Computed values

According to PET-MAD-S 1.6 (machine-learned potential), the Au-Cu compound Au$_3$Cu$_7$ in No. 12 has an incompressibility of 134 GPa. According to MACE-MPA-0 (machine-learned potential), the Hf-Ti-Ag compound HfTiAg in No. 123 has an incompressibility of 108 GPa. According to MACE-MPA-0 (machine-learned potential), PdCu2Al in P4/mmm has an incompressibility of 147 GPa. At the DFT (PBEsol) level, ScPbIO$_6$ in No. 149 shows an incompressibility of 93 GPa.